1. Ga2TeSe (P-6m2), at 2 GPa: PET-MAD-S 1.6+D3(BJ) (machine-learned potential) (remark: without LO-TO splitting) highest Γ-point phonon frequency 315 cm-1
2. PdAgKBr4 (Pmmm): DFT-PBE (remark: doubtful) mean high-frequency relative permittivity 3.883
3. Hg2SSe (P3m1), under biaxial strain of -2.25% in the (0001) plane: Stillinger-Weber (force field) min. optical phonon freq. at Γ (imag. as negative) 49.77 cm-1
4. WMo (P21/m): PBE+rVV10L (remark: doubtful: it includes the strain energy of another functional's geometry) ΔEf 0.00 eV atom⁻¹
5. CdBrI, sheet, +1.6% biaxial strain in its plane: PBE0@PBE (remark: doubtful) conduction band minimum below the vacuum level 3.26 eV
6. HgZnGaAs2 (P2/m): DFT-PBE computed band gap 0.00 eV
7. CdMg2Ge3O6 (Cm): DFT-r2SCAN electron band mass 0.52 mₑ
8. Al2B2N3Sb (Amm2): PET-OMAD-S (machine-learned potential) cell volume per atom 14.2 Å³ per atom